First-principles data

Calculations on Si-H bond oxidation by HOCl in aqueous solution (Si cluster model SiH(SiH₃)₂-H) (3 extra explicit waters, c(etchant) = 1 mol/L, oxidation in one step) with PBE0-D3(BJ)/SMD//B3LYP-D4 (remark: this method missed its lab check; the change with temperature is unreliable; B3LYP-D4 and ωB97M-V disagree, so the saddle may be misplaced) yield a log10 of the Eyring rate per bond in s⁻¹ (80 °C, 1 mol/L of etchant) of -5.3.
With DD-PBE0, we obtain for O-vacancy defect in an a-In-Zn-O film composition of In:Zn = 1:1 (atomic) (number of atoms: 162, sample index: 6, Fermi level: CBM, reference: ½O₂) (remark: a learned potential made the glass; not checked against measurements) a lowest formation energy plus long-range migration barrier (charge +2) of 3.72 eV.